Simulation summary

## DyFeSi (#129)
DFT (r2SCAN) results
zz component of the Fe electric-field-gradient tensor in its principal axis system: -0.39 ×10²¹ V/m²
asymmetry parameter of the electric field gradient at Fe: 0.74
zz component of the Si electric-field-gradient tensor in its principal axis system: 0.58 ×10²¹ V/m²
asymmetry parameter of the electric field gradient at Si: 0.72